Computed values

Calculations on the fourth intermediate in the aqueous cleavage of the Si-N bond of Si(NH2)3-N(SiH3)2 (a cluster model of silicon nitride) by HF with HCl (3 further explicit waters, etchant at 1 mol/L, its parts already together, associative path; at this point: adduct) with B3LYP-D4/C-PCM yield a Si-N distance (bond to the leaving group) of 1.812 Å.
With ωB97M-V//PBE0-D3(BJ), we obtain for the gas-phase reaction Se(iBu)Cl → SeCl + iBu a bond dissociation enthalpy at 298 K of 258.2 kJ/mol, a Gibbs energy of reaction at 298 K and 1 bar of 207 kJ/mol, a Gibbs energy of reaction at 500 K and 1 bar of 171 kJ/mol and a Gibbs energy of reaction at 700 K and 1 bar of 135 kJ/mol.